According to TM, Hf$_{14}$ReTe$_{10}$ in I4/m has a density of states within about 0.4 eV of the Fermi level of 0.445 states/eV per atom.
According to LDA, a nitrogen-for-oxygen substitution (NO) in AuBiOS in Cmme (25% N substitution) has a density of states within about 0.4 eV of the Fermi level of 0.265 states/eV per atom.